compound; system; functional; result
polar orthorhombic (Pca21) Hf0.5Zr0.5O2 with Y on 3.12% of the cation sites and F on 1.56% of the anion sites; stress-free, one quasi-random Zr16Hf15YO63F cell; r²SCAN+rVV10; "Z*(Y), mean 3.98 e; Z*(Hf), mean 5.23 e; Z*(Zr), mean 5.31 e; Z*(O), mean -2.63 e; Z*(F), mean -1.56 e"
Y- and V-codoped o-HfO2 (Pca2₁), Y at 6.25% and V at 6.25% of the cation sublattice; stress-free, one quasi-random Hf28Y2V2O64 cell; r²SCAN+rVV10; "Z*(Y), mean 4.06 e; Z*(Hf), mean 5.23 e; Z*(V), mean 5.63 e; Z*(O), mean -2.59 e"